{"formula": "bare TiN(100) versus amorphous Si3N4 with 4.3 NH2 and 4.3 NH per nm²", "case": "initial uptake of bis(ethylcyclopentadienyl)ruthenium after the inhibitor butylamine (100 Pa; a full layer wherever it stays), precursor at 10 Pa", "xc": "transition-state theory on r2SCAN+rVV10 (no better than guessing on published processes)", "remark": "this method missed its lab check on sticking probabilities; first steps on ideal surfaces, not a film's selectivity; one patch of a glass that a learned potential made; the slab has a lower form; this approach missed its lab check on selectivity; uptake on Si3N4 is rough; uptake on TiN(100) is rough", "log10 of the uptake rate ratio, TiN(100) versus Si3N4, 150 °C": -7.3, "log10 of the uptake rate ratio, TiN(100) versus Si3N4, 250 °C": -6.6, "log10 of the uptake rate ratio, TiN(100) versus Si3N4, 350 °C": -4.8}
{"formula": "loss of one Br atom from adsorbed Al(CH3)Br to the W(110) surface, leaving Al(CH3)* and Br*", "xc": "RPBE//rev-vdW-DF2", "remark": "this method puts whole depositions too far uphill; a bond is so stretched that an adsorbate may be little more than its pieces", "reaction energy with each species adsorbed separately [eV]": -0.40}
{"formula": "amorphous InGaZnO4 quenched at 3 K/ps", "case": "In atom (bonded to 6 O at 2.09 to 2.31 Å), defect-free, melt-quenched sample 4", "xc": "LAK on r2SCAN geometries", "remark": "such values missed their lab check, which had only other elements; a learned potential made the glass", "¹¹⁵In nuclear quadrupole coupling constant (C_Q) [MHz]": 125}
{"formula": "amorphous In-Ga-Zn oxide (In:Ga:Zn = 2:1:2)", "case": "O atom (bonded to 1 In, 1 Ga and 2 Zn; to 1 In, 1 Ga and 1 Zn without the defect; 3.28 Å from the defect) at an O vacancy holding one H (charge -1; as H on metal; the missing O was bonded to 3 In and 1 Ga; nearest metals Ga at 1.6 Å, In at 2.2 Å, In at 2.4 Å, In at 2.5 Å and Ga at 3.4 Å)", "xc": "r2SCAN", "remark": "not checked against measurements; a learned potential made the glass; the structure isn't a minimum in HSE06; it may ionize in a larger cell; metals trap two of the electrons, and in HSE06 such forms are almost never as stable as charge +1; without the cell's charged background, about 0.2 eV higher per unit of positive charge; with the core hole its sign may differ", "O 1s BE shift (initial state only) vs. mean O BE of the defect-free film [eV]": -0.21, "initial-state ΔBE(O 1s) vs. the same atom without the defect [eV]": 0.32}